Simulation summary

| Compound | System | Method | Remark | O K-edge XANES onset shift (same atom, with defect minus without) [eV] | ΔE_centroid (O K-edge XAS, relative to the same atom without the defect) [eV] |
|---|---|---|---|---|---|
| amorphous Ga-Zn oxide (Ga:Zn = 5:1) | O atom (neighbours Ga at 1.82 Å (which has 4 O), Ga at 1.83 Å (4 O), Zn at 2.11 Å (5 O); 2.65 Å from the defect) at an O vacancy (charge +2; the missing O was bonded to 3 Ga; nearest metals Ga at 2.3 Å, Ga at 2.3 Å, Ga at 2.6 Å, Ga at 2.8 Å and Ga at 3.5 Å) | r²SCAN with a full core hole | such values missed their lab check; a learned potential made the glass | -0.69 | 0.11 |